Crystal & Symmetry & Case & Theory & Remark & Result \\
\hline
Mg$_{2}$Ga$_{2}$Al$_{3}$ intermetallic & C2/m & silicon on the gallium site, 1 in 8 & DFT-HSE06 & - & density of states within about 0.4 eV of the Fermi level 0.246 states/eV per atom \\
Ca3V2O8 & C2/m & Ge substituting for V, 1 in 8 & DFT-r2SCAN & - & net spin moment of the cell 1 μB; largest spin moment on one atom 0.666 μB \\
Ti$_{2}$GaN (titanium gallium nitride) & R3m & (11$\bar{2}$0) surface plane, 8.9 Å film & DFT (LDA) & - & work function 3.31 eV \\
MoWRh6Al4 & I4/mmm & - & DFT-r2SCAN & - & density 10.21 g/cm³; mean distance to the nearest neighbour 2.586 Å; lattice constant a 4.054 Å; lattice constant c 19.90 Å; mean distance from W to its 12 nearest neighbours 2.792 Å; mean distance from Mo to its 12 nearest neighbours 2.792 Å \\
K$_{2}$FeRuO$_{6}$ (potassium iron ruthenium oxide) & R$\bar{3}$m & - & DFT-PBEsol & - & density of states within about 0.4 eV of the Fermi level 0.445 states/eV per atom; spin polarisation near the Fermi level -2.89 %; largest spin moment on one atom 2.894 μB \\
Rb2Po3 & Cc & neutral Po vacancy (site 1 of 3), 30-atom cell, Rb-rich & DFT-HSE06 & doubtful: it includes the strain energy of another functional's geometry & formation energy -0.29 eV \\
Hf$_{2}$PdNiSi$_{2}$ (hafnium palladium nickel silicide) & R3m & - & r2SCAN-L & doubtful & electron effective mass 0.75 electron masses \\
ZrIrAs (zirconium iridium arsenide) & Imm2 & neutral arsenic interstitial, 24-atom cell, from the pure elements & MS0 & doubtful: it includes the strain energy of another functional's geometry & formation energy 2.21 eV \\
Cd3SSeTe(1 0 0) slab & No. 44 & 4.4 Å film & HSE06@PBE & - & electron affinity 3.48 eV \\
AgAuIn$_{2}$Te$_{8}$ (silver gold indium telluride) & P$\bar{1}$ & - & DFT-r2SCAN & - & bulk modulus 30 GPa \\
SnAu intermetallic & - & thin film exposing the (110) face, about 15 Å thick, with In for the outermost Sn & DFT-PBEsol & - & calculated band gap 0.00 eV \\
Ba$_{2}$CuGa$_{3}$Al$_{4}$ intermetallic & C222 & - & SOGGA & - & density of states within about 0.4 eV of the Fermi level 0.371 states/eV per atom \\